DFT results

compound	symmetry	system	theory	remark	result
NiPdGe$_{2}$	P4mm	-	r2SCAN	doubtful: it includes the strain energy of another functional's geometry	energy of formation -0.21 eV/atom
TiBaSe$_{3}$	Amm2	-	SevenNet-l3i5 (machine-learned potential)	-	lowest optical phonon at the zone centre (negative if imaginary) 30.86 cm⁻¹
Mo$_{5}$Ta$_{3}$	Pmmm	-3% biaxial strain parallel to (010)	r2SCAN	-	longest distance from Ta to its first shell of neighbours 3.250 Å; strain normal to the (010) plane 3.150 %
Mn$_{2}$PCl	Cm	+1.2% biaxial strain parallel to (001)	HSE06	-	largest spin moment on one atom 3.845 μB